Simulation summary

1. In3GaAs4 [Amm2]: B1WC (remark: doubtful: it includes the strain energy of another functional's geometry) alloy formation enthalpy from the P42/mnm parent compounds InAs and GaAs 13.71 meV per atom